TiSi in Pnma, Sn on Si's site
functional: r²SCAN
Bader charge of Sn: -0.95 e
magnetic moment of Sn: 0 μB
relaxation volume: 10.9 Å³
shortest Sn-Si distance: 2.56 Å
shortest Sn-Ti distance: 2.63 Å

CZr in Fm-3m, #225, diffusion of interstitial Sn
functional: r²SCAN
Bader charge of Sn (in the lowest state): -0.49 e
magnetic moment of Sn (in the lowest state): 0 μB
relaxation volume (in the lowest state): 27.0 Å³
shortest Sn-C distance (in the lowest state): 2.23 Å
shortest Sn-Zr distance (in the lowest state): 2.60 Å